Simulation summary

| compound | symmetry | theory | result |
|---|---|---|---|
| CsBaPuBr₆ | No. 163 | r2SCAN+U | distance between the nearest plutonium and bromine atoms 2.89 Å; distance between the nearest barium and bromine atoms 3.22 Å; distance between the nearest cesium and bromine atoms 3.65 Å |
| Y₂Pt₄AgGa₃ | No. 115 | r²SCAN | distance between the nearest platinum and gallium atoms 2.43 Å; distance between the nearest platinum and silver atoms 2.72 Å; distance between the nearest yttrium and platinum atoms 3.03 Å |